DFT results

cubic Al(100)/rhombohedral In6WO12(11-20), lattice match 2 by r2SCAN+rVV10 with HSE06 band edges (remark: this method failed a lab check: a barrier's change between two metals on one substrate) => Schottky barrier Φn 0.118 eV, Schottky barrier Φp 3.60 eV
CoSi–InP(001) interface by r2SCAN with HSE06 band edges (remark: this method failed a lab check: a barrier's change between two contacts on one III–V crystal; this method failed a lab check: a barrier's change between two nitrides or other such compounds on Si or Ge) => Schottky barrier Φn 0.346 eV, Schottky barrier Φp 0.990 eV
tetragonal IrO2(101)/monoclinic Al2O3(100) by r2SCAN+rVV10 with HSE06 band edges (remark: this method failed a lab check: a barrier's change between two metals on one substrate) => Schottky barrier Φn 3.46 eV, Schottky barrier Φp 3.18 eV
P-6m2 MoP(10-10) on Fm-3m CaS(100) by r2SCAN+rVV10 with HSE06 band edges (remark: this method failed a lab check: a barrier's change between two metals on one substrate) => Schottky barrier Φn 2.00 eV, Schottky barrier Φp 1.40 eV
cubic ZrW2(110)/orthorhombic MgB7(011) by r2SCAN+rVV10 with HSE06 band edges (remark: this method failed a lab check: a barrier's change between two metals on one substrate) => Schottky barrier Φn 0.736 eV, Schottky barrier Φp 1.42 eV
monoclinic NbAs2(20-1)/trigonal CaMg2N2(10-11) by r2SCAN+rVV10 with HSE06 band edges (remark: this method failed a lab check: a barrier's change between two metals on one substrate) => Schottky barrier Φn 2.75 eV, Schottky barrier Φp 0.560 eV
hexagonal Ti(0001)/cubic ZrO2(110) by r2SCAN+rVV10 with HSE06 band edges (remark: this method failed a lab check: a barrier's change between two metals on one substrate) => Schottky barrier Φn 0.455 eV, Schottky barrier Φp 4.54 eV
hexagonal Mg(0001)/tetragonal La2O2Te(101), lattice match 4 by r2SCAN+rVV10 with HSE06 band edges (remark: this method failed a lab check: a barrier's change between two metals on one substrate) => Schottky barrier Φn 1.43 eV, Schottky barrier Φp 1.19 eV
Cmcm BaPd(010) on R-3m SrCN2(01-12) by r2SCAN+rVV10 with HSE06 band edges (remark: this method failed a lab check: a barrier's change between two metals on one substrate) => Schottky barrier Φn 0.905 eV, Schottky barrier Φp 3.50 eV
cubic ZrN(100)/tetragonal HfSiO4(101), lattice match 2 by r2SCAN+rVV10 with HSE06 band edges (remark: this method failed a lab check: a barrier's change between two metals on one substrate) => Schottky barrier Φn 2.64 eV, Schottky barrier Φp 4.65 eV
orthorhombic PtSi(100)/orthorhombic Te2SO7(110) by r2SCAN+rVV10 with HSE06 band edges (remark: this method failed a lab check: a barrier's change between two metals on one substrate) => Schottky barrier Φn 2.01 eV, Schottky barrier Φp 2.82 eV
Ba–AlGaSb2(110) interface by r2SCAN with HSE06 band edges (remark: this method failed a lab check: a barrier's change between two contacts on one III–V crystal; this method failed a lab check: a barrier's change between two nitrides or other such compounds on Si or Ge) => Schottky barrier Φn 0.266 eV, Schottky barrier Φp 0.581 eV
GaN/a-Al0.7Ta0.3O1.8 interface by r2SCAN with hybrid band edges (remark: a learned potential made the glass; this method failed a lab check: barrier for electrons) => electron tunneling barrier 2.19 eV
VS2–ML InSe interface by r2SCAN+rVV10 with HSE06 band edges (remark: this method failed a lab check: a barrier's change between two contacts, against spectra) => Schottky barrier Φn 1.35 eV, Schottky barrier Φp 1.06 eV
Pm-3m TaIr3(111) on Pnma GdScO3(110), fit 2 by r2SCAN+rVV10 with HSE06 band edges (remark: this method failed a lab check: a barrier's change between two metals on one substrate; 4f levels left out) => Schottky barrier Φn 3.05 eV, Schottky barrier Φp 3.23 eV
hexagonal Ru(10-10)/cubic TiNiSn(100) by r2SCAN+rVV10 with HSE06 band edges (remark: this method failed a lab check: a barrier's change between two metals on one substrate) => Schottky barrier Φn 0.234 eV, Schottky barrier Φp 0.361 eV
Pmmn CuTe(001) on P-3m1 CaMg2Sb2(0001) by r2SCAN+rVV10 with HSE06 band edges (remark: this method failed a lab check: a barrier's change between two metals on one substrate) => Schottky barrier Φn 1.40 eV, Schottky barrier Φp -0.222 eV
Ta–BP(110) interface by r2SCAN with HSE06 band edges (remark: this method failed a lab check: a barrier's change between two contacts on one III–V crystal; this method failed a lab check: a barrier's change between two nitrides or other such compounds on Si or Ge) => Schottky barrier Φn 0.986 eV, Schottky barrier Φp 0.961 eV
IrGe on Si(001) by r2SCAN with HSE06 band edges => Schottky barrier Φn 0.815 eV, Schottky barrier Φp 0.304 eV
film of Ni(001) on Y2SiO5(−111) by r2SCAN+rVV10 with HSE06 band edges => Schottky barrier Φn 2.79 eV
Rh2Si–AlAs(001) interface by r2SCAN with HSE06 band edges (remark: this method failed a lab check: a barrier's change between two contacts on one III–V crystal; this method failed a lab check: a barrier's change between two nitrides or other such compounds on Si or Ge) => Schottky barrier Φn 0.902 eV, Schottky barrier Φp 1.09 eV
tetragonal NbP(001)/cubic AlAs(110) by r2SCAN+rVV10 with HSE06 band edges (remark: this method failed a lab check: a barrier's change between two metals on one substrate) => Schottky barrier Φn 1.04 eV, Schottky barrier Φp 0.943 eV
hexagonal V2GaC(0001)/rhombohedral InGaZnO4(11-20) by r2SCAN+rVV10 with HSE06 band edges (remark: this method failed a lab check: a barrier's change between two metals on one substrate) => Schottky barrier Φn -0.176 eV, Schottky barrier Φp 3.16 eV
Mo on GaP(110) by r2SCAN with HSE06 band edges (remark: this method failed a lab check: a barrier's change between two contacts on one III–V crystal; this method failed a lab check: a barrier's change between two nitrides or other such compounds on Si or Ge) => Schottky barrier Φn 0.955 eV, Schottky barrier Φp 1.28 eV; vs measured: Mo on GaP: Schottky barrier for electrons = 1.13 eV (300 K, n-type; average where reported values spread)
cubic YPd3(100)/tetragonal Cu2ZnGeTe4(001) by r2SCAN+rVV10 with HSE06 band edges (remark: this method failed a lab check: a barrier's change between two metals on one substrate) => Schottky barrier Φn 0.0870 eV, Schottky barrier Φp 0.302 eV
Na on SiGe(110) by r2SCAN with HSE06 band edges (remark: this method failed a lab check: a barrier's change between two contacts on one III–V crystal; this method failed a lab check: a barrier's change between two nitrides or other such compounds on Si or Ge) => Schottky barrier Φn 0.829 eV, Schottky barrier Φp 0.206 eV
film of Fe(110) on CaF2(110) by r2SCAN+rVV10 with HSE06 band edges => Schottky barrier Φn 3.84 eV
cubic Ba3SnO(100)/rhombohedral CaSnO3(10-14) by r2SCAN+rVV10 with HSE06 band edges (remark: this method failed a lab check: a barrier's change between two metals on one substrate) => Schottky barrier Φn 0.355 eV, Schottky barrier Φp 4.45 eV
cubic NiSi2(111)/hexagonal Sr3GaN3(0001) by r2SCAN+rVV10 with HSE06 band edges (remark: this method failed a lab check: a barrier's change between two metals on one substrate) => Schottky barrier Φn -0.639 eV, Schottky barrier Φp 2.06 eV
film of Tl(0001) on NaCl(001) by r2SCAN+rVV10 with HSE06 band edges => Schottky barrier Φn 2.27 eV
P-3m1 Ta2C(0001) on Fm-3m LiF(100), fit 2 by r2SCAN+rVV10 with HSE06 band edges (remark: this method failed a lab check: a barrier's change between two metals on one substrate) => Schottky barrier Φn 4.95 eV, Schottky barrier Φp 6.90 eV
orthorhombic SrRuO3(010)/tetragonal Ga2AsP(001) [zincblende (100)] by r2SCAN+rVV10 with HSE06 band edges (remark: this method failed a lab check: a barrier's change between two metals on one substrate) => Schottky barrier Φn 0.839 eV, Schottky barrier Φp 0.921 eV